Calculations on Ir3PtGe4 (space group P4/mmm, no. 123) with PET-OMAD-S (machine-learned potential) yield an average volume per atom of 15 Å3/atom.